Simulation summary

Task: estimate the DFT-LDA result for Ca6AsP2I3 (C2/m, #12) (remark: doubtful: it includes the strain energy of another functional's geometry).
Answer: E_form -1.61 eV/atom

Q: What does DFT-LDA give for NiAgIr2 (P4/mmm)?
A: The E_form is 0.40 eV/atom.

Task: estimate the r2SCAN meta-GGA result for LuAuSn (F-43m, #216) (remark: doubtful: it includes the strain energy of another functional's geometry).
Answer: E_form -0.90 eV/atom

Task: estimate the PET-OMat-S (machine-learned potential) result for SrMg2N2 (P-3m1, #164).
Answer: E_form -0.74 eV/atom

Q: What does PET-OMAD-S (machine-learned potential) give for half-Heusler LiZnP?
A: The E_form is -0.56 eV/atom.

Q: What does PET-OMat-S (machine-learned potential) give for Ni3Sn (P6_3/mmc, #194)?
A: The E_form is -0.18 eV/atom.
In experiments on Ni3Sn (P63/mmc), the formation enthalpy is -93.8 kJ/mol (LT, 298 K).

Q: What does GGA-PBEsol give for Rb3NaBr4 (Pm-3m, #221)?
A: The E_form is -1.77 eV/atom.

Q: What does GGA-PBE give for YScAl2N4 (R-3m) (remark: doubtful: it includes the strain energy of another functional's geometry)?
A: The E_form is -1.34 eV/atom.

Task: estimate the GGA-PBEsol result for HfP2 (P6/mmm).
Answer: E_form -0.31 eV/atom

Q: What does GGA-PBE give for Sr4SO3 (Pm-3m, #221)?
A: The E_form is -2.37 eV/atom.

Task: estimate the r2SCAN meta-GGA result for Ti2RuCu (P4mm, #99).
Answer: E_form -0.22 eV/atom

Task: estimate the PET-OMat-S (machine-learned potential) result for TiTaW2 (P4/mmm, #123).
Answer: E_form 0.00 eV/atom